{"formula": "InScO₃", "sg": "R3c", "xc": "DFT-PBEsol", "mean clamped-ion dielectric constant": 4.800, "zero-frequency electronic refractive index (directional average)": 2.191, "n_e − n_o": -0.069}
{"formula": "Al₂InP₂As", "sg": "Imm2", "xc": "DFT-PBEsol", "remark": "doubtful", "mean clamped-ion dielectric constant": 9.687, "zero-frequency electronic refractive index (directional average)": 3.112}
{"formula": "AlN", "sg": "F-43m", "xc": "DFT (r2SCAN)", "mean clamped-ion dielectric constant": 4.255, "experiment": "electronic permittivity 4.2 (zinc blende)"}
{"formula": "rock-salt KH", "xc": "DFT-PBEsol", "mean clamped-ion dielectric constant": 2.846, "zero-frequency electronic refractive index (directional average)": 1.687, "n_e − n_o": 0.000, "experiment": "refractive index 1.453 (at 589 nm, 298 K)"}
{"formula": "LiMgAs", "sg": "F-43m", "xc": "DFT-PBEsol", "remark": "doubtful", "mean clamped-ion dielectric constant": 7.928, "zero-frequency electronic refractive index (directional average)": 2.816}
{"formula": "ordered Ba₀.₅Sr₀.₅Te", "sg": "P4/mmm", "xc": "r2SCAN+D3(BJ)", "mean clamped-ion dielectric constant": 5.380, "zero-frequency electronic refractive index (directional average)": 2.320}
{"formula": "MgZnF4", "sg": "I41md", "xc": "r2SCAN+D4", "mean clamped-ion dielectric constant": 2.174, "zero-frequency electronic refractive index (directional average)": 1.474, "n_e − n_o": 0.021, "experiment": "MgZnF4 (phase not stated): refractive index 1.4 (at 589 nm, middle principal value)"}
{"formula": "Al3InSb3As", "sg": "R3m", "xc": "DFT-PBEsol", "remark": "doubtful", "mean clamped-ion dielectric constant": 13.47, "zero-frequency electronic refractive index (directional average)": 3.671}